Calculated properties

tetragonal BaMgAgAs₂ in No. 119; DFT (r2SCAN); average interband ε₂ between 800 and 2500 nm: 8.7
tetragonal Hf₃ZrZn₄ in No. 123; DFT (r2SCAN); average interband ε₂ between 800 and 2500 nm: 31
orthorhombic YAg₂Sb₂ in No. 63; DFT (r2SCAN); average interband ε₂ between 800 and 2500 nm: 26
monoclinic Ti₂V₄C₃P₃ in No. 15; DFT (r2SCAN); average interband ε₂ between 800 and 2500 nm: 42
orthorhombic NbNi₂TeSe in No. 62; r2SCAN+rVV10; average interband ε₂ between 800 and 2500 nm: 19
orthorhombic V₂W₅Mo in No. 55; DFT (r2SCAN); average interband ε₂ between 800 and 2500 nm: 33
monoclinic BaPd₃Au₉ in No. 12; DFT (r2SCAN); average interband ε₂ between 800 and 2500 nm: 35
monoclinic Ag₃Au₇Zn₂ in No. 10; DFT (r2SCAN); average interband ε₂ between 800 and 2500 nm: 44
ScRuB4 in Cmmm; DFT (r2SCAN); average interband ε₂ between 800 and 2500 nm: 19
tetragonal Hf₂N (dihafnium nitride) in No. 136; DFT (r2SCAN); average interband ε₂ between 800 and 2500 nm: 20
tetragonal PrZn₂Al₂ in No. 139; DFT (r2SCAN); average interband ε₂ between 800 and 2500 nm: 31
hexagonal MnNb₄S₈ in No. 194; DFT (r2SCAN); average interband ε₂ between 800 and 2500 nm: 4.8